Ta₅Nb₂ (I4/mmm, No. 139) by DFT-r2SCAN (remark: metallic, and in good metals electrons carry most of the heat) => ratio of bulk modulus to shear modulus 3.89, P-wave velocity VP 4.27 km/s, transverse speed of sound 1.87 km/s, Debye sound velocity vD 2.11 km/s, characteristic Debye temperature Θ 240 K, amorphous limit of the lattice thermal conductivity 0.65 W/(m·K)
CuZnRuO₄ (Imma, No. 74) by DFT-r2SCAN => ratio of bulk modulus to shear modulus 3.26, P-wave velocity VP 6.11 km/s, transverse speed of sound 2.85 km/s, Debye sound velocity vD 3.21 km/s, characteristic Debye temperature Θ 431 K, amorphous limit of the lattice thermal conductivity 1.3 W/(m·K)
MnNi2Zn (Fm-3m) by DFT-r2SCAN (remark: metallic, and in good metals electrons carry most of the heat) => ratio of bulk modulus to shear modulus 2.06, P-wave velocity VP 5.69 km/s, transverse speed of sound 3.09 km/s, Debye sound velocity vD 3.44 km/s, characteristic Debye temperature Θ 449 K, amorphous limit of the lattice thermal conductivity 1.3 W/(m·K)
C15 TmAl₂ by DFT-r2SCAN (remark: metallic, and in good metals electrons carry most of the heat) => ratio of bulk modulus to shear modulus 1.27, P-wave velocity VP 5.39 km/s, transverse speed of sound 3.34 km/s, Debye sound velocity vD 3.68 km/s, characteristic Debye temperature Θ 408 K, amorphous limit of the lattice thermal conductivity 0.93 W/(m·K) [measured: TmAl2 (phase not stated): Debye temperature = 230 K (4.2 K, Mossbauer recoil-free fraction)]
BaIn₄ (P1̄, No. 2) by DFT-r2SCAN (remark: metallic, and in good metals electrons carry most of the heat) => ratio of bulk modulus to shear modulus 2.13, P-wave velocity VP 3.03 km/s, transverse speed of sound 1.63 km/s, Debye sound velocity vD 1.82 km/s, characteristic Debye temperature Θ 174 K, amorphous limit of the lattice thermal conductivity 0.36 W/(m·K)
Ba₂Bi₂Se₅ (P3̄m1, No. 164) by r2SCAN+rVV10 => ratio of bulk modulus to shear modulus 1.80, P-wave velocity VP 3.20 km/s, transverse speed of sound 1.81 km/s, Debye sound velocity vD 2.01 km/s, characteristic Debye temperature Θ 189 K, amorphous limit of the lattice thermal conductivity 0.38 W/(m·K)
AlCrWO₆ (P3̄1c, No. 163) by r2SCAN+U => ratio of bulk modulus to shear modulus 1.68, P-wave velocity VP 7.56 km/s, transverse speed of sound 4.36 km/s, Debye sound velocity vD 4.84 km/s, characteristic Debye temperature Θ 670 K, amorphous limit of the lattice thermal conductivity 2.0 W/(m·K)
LaNiIrSn₂ (P4/nmm, No. 129) by DFT-r2SCAN (remark: metallic, and in good metals electrons carry most of the heat) => ratio of bulk modulus to shear modulus 2.18, P-wave velocity VP 4.35 km/s, transverse speed of sound 2.32 km/s, Debye sound velocity vD 2.59 km/s, characteristic Debye temperature Θ 281 K, amorphous limit of the lattice thermal conductivity 0.66 W/(m·K)
InTe₅ (Cm, No. 8) by r2SCAN+rVV10 (remark: metallic, and in good metals electrons carry most of the heat) => ratio of bulk modulus to shear modulus 8.39, P-wave velocity VP 2.72 km/s, transverse speed of sound 0.87 km/s, Debye sound velocity vD 0.99 km/s, characteristic Debye temperature Θ 94 K, amorphous limit of the lattice thermal conductivity 0.25 W/(m·K)
inverse spinel MgIn₂O₄ (Imma, No. 74) by DFT-r2SCAN => ratio of bulk modulus to shear modulus 2.66, P-wave velocity VP 6.24 km/s, transverse speed of sound 3.12 km/s, Debye sound velocity vD 3.50 km/s, characteristic Debye temperature Θ 449 K, amorphous limit of the lattice thermal conductivity 1.3 W/(m·K)
Pt₅Ag₃ (Amm2, No. 38) by DFT-r2SCAN (remark: metallic, and in good metals electrons carry most of the heat) => ratio of bulk modulus to shear modulus 3.40, P-wave velocity VP 3.99 km/s, transverse speed of sound 1.84 km/s, Debye sound velocity vD 2.07 km/s, characteristic Debye temperature Θ 245 K, amorphous limit of the lattice thermal conductivity 0.68 W/(m·K)
Sc₂CrZrS₆ (R3, No. 146) by DFT-r2SCAN => ratio of bulk modulus to shear modulus 2.90, P-wave velocity VP 5.93 km/s, transverse speed of sound 2.88 km/s, Debye sound velocity vD 3.24 km/s, characteristic Debye temperature Θ 352 K, amorphous limit of the lattice thermal conductivity 0.87 W/(m·K)
ZrNb₃O₆ (R3̄, No. 148) by DFT-r2SCAN => ratio of bulk modulus to shear modulus 2.26, P-wave velocity VP 6.53 km/s, transverse speed of sound 3.44 km/s, Debye sound velocity vD 3.85 km/s, characteristic Debye temperature Θ 475 K, amorphous limit of the lattice thermal conductivity 1.3 W/(m·K)
Zr₉Mo₄Co (P6₃/mmc, No. 194) by DFT-r2SCAN (remark: metallic, and in good metals electrons carry most of the heat) => ratio of bulk modulus to shear modulus 3.58, P-wave velocity VP 4.98 km/s, transverse speed of sound 2.25 km/s, Debye sound velocity vD 2.54 km/s, characteristic Debye temperature Θ 278 K, amorphous limit of the lattice thermal conductivity 0.71 W/(m·K)
Mg₂InSb₂ (P3̄m1, No. 164) by r2SCAN+rVV10 (remark: metallic, and in good metals electrons carry most of the heat) => ratio of bulk modulus to shear modulus 3.80, P-wave velocity VP 3.41 km/s, transverse speed of sound 1.51 km/s, Debye sound velocity vD 1.70 km/s, characteristic Debye temperature Θ 168 K, amorphous limit of the lattice thermal conductivity 0.39 W/(m·K)
V₆PtSn (Pm3̄, No. 200) by DFT-r2SCAN (remark: metallic, and in good metals electrons carry most of the heat) => ratio of bulk modulus to shear modulus 1.79, P-wave velocity VP 5.52 km/s, transverse speed of sound 3.12 km/s, Debye sound velocity vD 3.47 km/s, characteristic Debye temperature Θ 423 K, amorphous limit of the lattice thermal conductivity 1.1 W/(m·K)
C₂₆H₄₈Cl₂P₂Pd (P1, No. 1) by r2SCAN+rVV10 => ratio of bulk modulus to shear modulus 2.21, P-wave velocity VP 3.64 km/s, transverse speed of sound 1.93 km/s, Debye sound velocity vD 2.16 km/s, characteristic Debye temperature Θ 316 K, amorphous limit of the lattice thermal conductivity 1.0 W/(m·K)
Y₂MgIn₉ (P4/mmm, No. 123) by DFT-r2SCAN (remark: metallic, and in good metals electrons carry most of the heat) => ratio of bulk modulus to shear modulus 3.92, P-wave velocity VP 3.25 km/s, transverse speed of sound 1.42 km/s, Debye sound velocity vD 1.60 km/s, characteristic Debye temperature Θ 164 K, amorphous limit of the lattice thermal conductivity 0.40 W/(m·K)
Ca₃Pd₄In₂ (C2/m, No. 12) by DFT-r2SCAN (remark: metallic, and in good metals electrons carry most of the heat) => ratio of bulk modulus to shear modulus 2.83, P-wave velocity VP 3.82 km/s, transverse speed of sound 1.87 km/s, Debye sound velocity vD 2.10 km/s, characteristic Debye temperature Θ 221 K, amorphous limit of the lattice thermal conductivity 0.53 W/(m·K)
SrRh₆GeSb₃ (P6̄m2, No. 187) by DFT-r2SCAN (remark: metallic, and in good metals electrons carry most of the heat) => ratio of bulk modulus to shear modulus 2.37, P-wave velocity VP 5.07 km/s, transverse speed of sound 2.64 km/s, Debye sound velocity vD 2.95 km/s, characteristic Debye temperature Θ 337 K, amorphous limit of the lattice thermal conductivity 0.85 W/(m·K)
Mn₃GaN (Pm3̄m, No. 221) by DFT-r2SCAN (remark: metallic, and in good metals electrons carry most of the heat) => ratio of bulk modulus to shear modulus 1.60, P-wave velocity VP 5.49 km/s, transverse speed of sound 3.21 km/s, Debye sound velocity vD 3.55 km/s, characteristic Debye temperature Θ 453 K, amorphous limit of the lattice thermal conductivity 1.2 W/(m·K)
ZrPd3Zn2 (P-3m1) by DFT-r2SCAN (remark: metallic, and in good metals electrons carry most of the heat) => ratio of bulk modulus to shear modulus 8.59, P-wave velocity VP 4.29 km/s, transverse speed of sound 1.36 km/s, Debye sound velocity vD 1.55 km/s, characteristic Debye temperature Θ 185 K, amorphous limit of the lattice thermal conductivity 0.63 W/(m·K)
La₂Pd₃AgGa₄ (P4̄m2, No. 115) by DFT-r2SCAN (remark: metallic, and in good metals electrons carry most of the heat) => ratio of bulk modulus to shear modulus 5.43, P-wave velocity VP 3.94 km/s, transverse speed of sound 1.51 km/s, Debye sound velocity vD 1.72 km/s, characteristic Debye temperature Θ 188 K, amorphous limit of the lattice thermal conductivity 0.53 W/(m·K)
Bi2SnS4 (R-3m) by r2SCAN+rVV10 => ratio of bulk modulus to shear modulus 1.68, P-wave velocity VP 3.36 km/s, transverse speed of sound 1.94 km/s, Debye sound velocity vD 2.15 km/s, characteristic Debye temperature Θ 217 K, amorphous limit of the lattice thermal conductivity 0.46 W/(m·K)